HSE06 hybrid DFT gives carbon-for-selenium substitution paired with a neighbouring selenium vacancy within the same selenium sublayer of free-standing 1L 2H-WSe2 (remark: not checked against measurements) an E_bind (isolated defects minus complex) for neutral pair from neutral constituents of -0.04 eV.
rev-vdW-DF2 predicts that Cr_Mo + H adatom pair in a suspended 2H-MoS2 monolayer (remark: not checked against measurements) has an E_bind (isolated defects minus complex) for neutral pair from neutral constituents of 0.55 eV.
rev-vdW-DF2 predicts that Nb on W's site beside N on S's site in free-standing monolayer 2H-WS2 (remark: not checked against measurements) has an E_bind (isolated defects minus complex) for neutral pair from neutral constituents of 0.36 eV.